[DFT-r2SCAN] La4Mg7Ge6 (C2/m): interband ε2 (0.5 eV) = 20, interband ε2 (0.75 eV) = 17, interband ε2 (1 eV) = 19, interband ε2 (1.25 eV) = 17, interband ε2 (1.5 eV) = 19, interband ε2 (2 eV) = 21
[DFT-r2SCAN] InHf4N2S (P-6m2, no. 187): interband ε2 (3 eV) = 13, interband ε2 (5 eV) = 6.0
[DFT-r2SCAN] Ti3Au4In (P4/mmm): interband ε2 (0.5 eV) = 59, interband ε2 (0.75 eV) = 45, interband ε2 (1 eV) = 33, interband ε2 (1.25 eV) = 30, interband ε2 (1.5 eV) = 27, interband ε2 (2 eV) = 17
[DFT-r2SCAN] Y3RuAg (C2/m, no. 12): interband ε2 (3 eV) = 14, interband ε2 (5 eV) = 6.1
[r²SCAN+rVV10] Sc4Te4Se (C2/m, no. 12): interband ε2 (3 eV) = 7.1, interband ε2 (5 eV) = 7.1
[DFT-r2SCAN] BaPd3Ag9 (C2/m, no. 12): interband ε2 (3 eV) = 7.6, interband ε2 (5 eV) = 3.9
[DFT-r2SCAN] CaMg2AgIn4 (R-3m, no. 166): interband ε2 (3 eV) = 9.0, interband ε2 (5 eV) = 2.2
[DFT-r2SCAN] YAu4Al3 (P4/mmm, no. 123): interband ε2 (0.5 eV) = 82, interband ε2 (0.75 eV) = 49, interband ε2 (1 eV) = 39, interband ε2 (1.25 eV) = 30, interband ε2 (1.5 eV) = 25, interband ε2 (2 eV) = 16